palladium segregated at the Cu(111)∥Al-terminated wz-AlN(0001) coincidence interface, one solute per 0.72 nm² of interface, lattice-matched at 13:9 surface cells with a 13.9° twist, mismatch strain of -2.2% and -2.2% taken up by AlN | r²SCAN (remark: not checked against measurements; an idealized interface, with no sites tried inside the AlN; the conductor would break within itself first) | free-surface segregation energy from a substitutional site in bulk Cu (negative if bound) (solute on the Cu fracture surface): -0.19 eV